PBEsol run on SnCa3 in P63/mmc, hexagonal, Sn_i (q = 0) defect, 24-atom cell, Sn-rich finished: formation energy E_f = -0.01 eV
MACE-MPA-0 (machine-learned potential) run on Al3In3P5Sb in Cm, monoclinic, V_Al (q = 0) defect (next to 4 P), 36-atom cell, from the pure elements finished: formation energy E_f = 3.27 eV
rVV10 run on BiSn5Cu4Au2 in P3m1, trigonal, V_Au (q = 0) defect (site 1 of 2), 36-atom cell, from the pure elements (remark: doubtful: it includes the strain energy of another functional's geometry) finished: formation energy E_f = 0.50 eV
LDA run on ZrSrN2 in R-3m, rhombohedral, Zr_Sr (q = 0) defect, 52-atom cell, from the pure elements (remark: doubtful: it includes the strain energy of another functional's geometry) finished: formation energy E_f = -1.23 eV
HSE06 run on V2Ta4C3 in P3m1, trigonal, Vac_Ta (q = 0) defect (site 2 of 4), 36-atom cell, from the pure elements (remark: doubtful: it includes the strain energy of another functional's geometry) finished: formation energy E_f = 5.46 eV
LDA run on AlGa2N2P in Imm2, orthorhombic, Al_P (q = 0) defect, 30-atom cell, from the pure elements (remark: doubtful: it includes the strain energy of another functional's geometry) finished: formation energy E_f = 2.69 eV
MACE-MPA-0 (machine-learned potential) run on Pd5V3 in Cmmm, orthorhombic, Vac_V (q = 0) defect (next to 8 Pd and 4 V), 32-atom cell, V-rich finished: formation energy E_f = 1.60 eV
SOGGA run on Zn2Pd5La2 in P4/mmm, tetragonal, Zn_i (q = 0) defect, 36-atom cell, from the pure elements (remark: doubtful: it includes the strain energy of another functional's geometry) finished: formation energy E_f = 0.45 eV
HSE06 run on Cu3PdLa2As4 in P-4m2, tetragonal, Pd_Cu (q = 0) defect (5-fold site), 30-atom cell, from the pure elements (remark: doubtful: it includes the strain energy of another functional's geometry) finished: formation energy E_f = -0.75 eV
r2SCAN+rVV10 run on 6H-FeBaO3 in P63/mmc, hexagonal, V_Ba (q = 0) defect (site 2 of 2), 30-atom cell, from the pure elements finished: formation energy E_f = 8.40 eV
HSE06 run on ordered Ta0.6Nb0.4N in P-6m2, hexagonal, N_i (q = 0) defect, 40-atom cell, from the pure elements (remark: doubtful: it includes the strain energy of another functional's geometry) finished: formation energy E_f = 4.64 eV
PET-MAD-S 1.6+D3(BJ) (machine-learned potential) run on Ti2Sn2SSe7 in P3m1, neutral Sn vacancy (site 1 of 2), 36-atom cell, from the pure elements finished: formation energy E_f = 4.71 eV